Computed values

Q: What does DFT (r2SCAN) give for the Mo-F pair (Mo on Ru's site and F off-centre on a vacant Ru site) in Ru (space group P6_3/mmc) (96-site supercell, pair separation 3.54 Å, lattice-site separation 4.27 Å, 3 common host neighbors, F coordinated by 3 Ru)?
A: The change in relaxation volume upon pair formation is 0.0 Å3, the maximum host-atom displacement is 0.06 Å, the QTAIM atomic charge q(Mo) is 0.81 e, the closest Mo-Ru contact is 2.65 Å, the off-centre shift of molybdenum relative to its lattice site is 0.01 Å and the QTAIM atomic charge q(F) is -0.67 e.

Task: estimate the DFT (r2SCAN) result for the Ti-F pair (Ti on Mo's site and F off-centre on a vacant Mo site) in Mo (space group Im-3m) (108-site supercell, 2.06 Å apart, on lattice sites 3.15 Å apart, sharing 4 host neighbours, F beside 4 Mo).
Answer: change in relaxation volume upon pair formation 0.4 Å3, maximum host-atom displacement 0.08 Å, QTAIM atomic charge q(Ti) 1.21 e, closest Ti-Mo contact 2.69 Å, off-centre shift of titanium relative to its lattice site 0.09 Å and QTAIM atomic charge q(F) -0.81 e